Computed values

TaW7 (P-4m2), Zr substituting for Ta, 1 in 4 | r²SCAN | substitution energy 0.8 eV
Rb₂PdI₂Br₄ (I4/mmm, no. 139), Se substituting for Br, 1 in 16 | r2SCAN+SOC (remark: doubtful: it includes the strain energy of another functional's geometry) | substitution energy 1.3 eV
InS (Pnnm, no. 58), Sb substituting for S, 1 in 16 | r²SCAN (remark: doubtful) | substitution energy 2.4 eV
La₂PdAu₃Ge₄ (C222, no. 21), Cd substituting for Au (4-fold site), 1 in 9 | PBEsol | substitution energy 0.5 eV
Ta2TiC3 (P-3m1), Si substituting for C (site 4 of 4), 1 in 24 | PBEsol | substitution energy 3.8 eV
TiNb₂C₂ (C2/c, no. 15), Si substituting for C, 1 in 12 | GAM (remark: doubtful: it includes the strain energy of another functional's geometry) | substitution energy 2.0 eV
Ca₄Zn₂Al (R3̄m, no. 166), Hg substituting for Al, 1 in 4 | r²SCAN | substitution energy -0.7 eV
Ti₅Co₃ (P4/mmm, no. 123), Ni substituting for Co (13-fold site), 1 in 12 | MACE-MPA-0 (machine-learned potential) | substitution energy 0.1 eV
Pt₃Ni₂CuAl₉ (P3m1, no. 156), Ga substituting for Pt (site 1 of 3), 1 in 9 | MACE-MPA-0 (machine-learned potential) | substitution energy 2.7 eV
KScTl₂I₆ (R3, no. 146), Te substituting for I (site 1 of 2), 1 in 18 | WC (remark: doubtful: it includes the strain energy of another functional's geometry) | substitution energy 2.1 eV
Ni₅Al₂Ge (C2/m, no. 12), As substituting for Ge, 1 in 4 | HSE06 | substitution energy 0.4 eV
TiPt₆Sn (P4/mmm, no. 123), Pb substituting for Sn, 1 in 4 | r²SCAN | substitution energy 1.0 eV
Rh₃Ni₂CuAl₆ (C2/m, no. 12), Pd substituting for Rh (site 1 of 2), 1 in 9 | PBEsol | substitution energy 0.4 eV
CuIn₂Bi₂ (C2/c, no. 15), Mg substituting for In, 1 in 12 | HSE06 | substitution energy -0.3 eV
rock-salt GaN (Fm3̄m, no. 225), Ru substituting for Ga, 1 in 16 | r²SCAN (remark: doubtful: the run may have ended in a false, metastable or unconverged electronic or spin state) | substitution energy 2.3 eV
NiSiP₂ (P3m1, no. 156), Ga substituting for Si, 1 in 9 | r²SCAN | substitution energy -0.1 eV